r2SCAN+rVV10 run on Mo(110) (clean surface), reaction Ru(EtCp)(dmpd) → C14H19Ru* + H* (by C-H scission; Ru(EtCp)(dmpd) = (2,4-dimethylpentadienyl)(ethylcyclopentadienyl)ruthenium), 1.12 nm² periodic slab model finished: Bader charge of the reacting Mo atom at the transition state = 0.26 e, Bader charge of the reacting C atom at the transition state = -0.38 e, Bader charge of the reacting H atom at the transition state = -0.17 e